At the PBEsol+DMFT level, MgZrRu₄ [F4̄3m, #216] shows a max. long-lived d moment (PM state) of 0.190 Bohr magnetons, a largest equal-time local magnetic moment of any d shell of 1.553 Bohr magnetons and a quasiparticle mass renormalisation of 1.254.
At the revM11 level, MgInBr₂Cl [P4/mmm, #123] (+1% uniaxial deformation along [110]) shows a calculated Eg^dir of 8.309 eV.